According to HISS, an O vacancy near the interface of SiO2 on the polar faces of GaN (4.8 Å into the amorphous SiO2 from interface 2, the N face, (000-1), of GaN against SiO2, at a site bonded to 2 Si) (remark: one site in one model; shallow levels aren't counted; a nearby site is lower; a lower state of another sort isn't counted) has a stable charge with the Fermi level at the VBM of GaN of 2 e and a stable charge with the Fermi level at the CBM of GaN of 0.00 e.